Computed values

At the HSE06 on r2SCAN geometries level, an O atom (bonded to 1 Ga and 2 Zn; 4.00 Å from the defect) at an O vacancy (charge +2; the missing O was bonded to 4 Zn; nearest metals Zn at 2.0 Å, Zn at 2.1 Å, Zn at 2.2 Å, Zn at 2.8 Å and Zn at 3.3 Å) in amorphous oxide with a metal composition of In:Ga:Zn = 1:1:4 (remark: such values missed their lab check; a learned potential made the glass) shows an electric quadrupole coupling constant C_Q of the O-17 nucleus of 4.15 MHz.
According to RPBE//r2SCAN+rVV10, the reaction N-MoF5* + N2H4 → N-MoF4(NHNH2)* + HF (co-reactant's ligand exchange; following N-H* + MoF6 → N-MoF5* + HF; the grafted Mo is bonded to one N of the surface; one surface proton has also moved) on (0001) surface of β-Si3N4 covered by 6.0 NH2 and 6.0 NH per nm² (1.50 nm² surface cell) (remark: not checked against measurements) has an energy of adsorption before reaction, with negative values for bound states of 0.33 eV, a ΔE_rxn from the separated reactants to the separated products of 0.38 eV, an overall reaction energy at the best site found, separated reactants to separated products of 0.46 eV, a reaction energy from separated reactants to adsorbed products, before desorption of 0.14 eV and a ΔE_des of the gaseous product of 0.24 eV.